DFT results

compound & space group & case & method & result \\
\hline
CaScAu4Ga2 & R-3m, no. 166 & - & DFT-r2SCAN & volume-specific absorption cross-section σ_abs/V of a small sphere in H₂O (400–700 nm) 26 μm²/μm³; volume-specific absorption cross-section σ_abs/V of a small sphere in H₂O (700–1350 nm) 2.9 μm²/μm³ \\
KTlRuCl6 & C2, no. 5 & - & r2SCAN+rVV10 & total magnetic moment per atom 0.00 μB per atom \\
Sm2Co17H3 & R-3m, no. 166 & - & DFT-r2SCAN & samarium 5d density of states at the Fermi energy per eV per samarium atom 0.36; cobalt 3d density of states at the Fermi energy per eV per cobalt atom 0.81; hydrogen 1s density of states at the Fermi energy per eV per hydrogen atom 0.067 \\
MgRu2Ga2 & P4/mbm, no. 127 & 99Ru Mössbauer resonance & DFT-r2SCAN & Ru Mössbauer isomer shift with respect to ruthenium metal -0.68 mm/s; electric quadrupole interaction parameter eQV_zz for ruthenium -0.22 mm/s; Vzz at the Ru nucleus -2.85 ×10²¹ V/m²; ηQ(Ru) 0.02 \\
LaYSb & P4/nmm, no. 129 & - & r2SCAN+rVV10 & worst-axis resistivity scaling figure of merit ρ0 × λ 78.4 ×10⁻¹⁶ Ω m²; current spin polarization 8 % \\
Sc4MgPtCu2 & R-3m, no. 166 & - & DFT-r2SCAN & cell volume per atom 18.5 Å³ per atom \\
langasite-type La3Ga5SnO14 & - & - & DFT-r2SCAN & effective mass of electrons 0.43 m₀ \\
LiTcBr6 & C2/m, no. 12 & - & r2SCAN+rVV10 & heat of formation -0.72 eV atom⁻¹ \\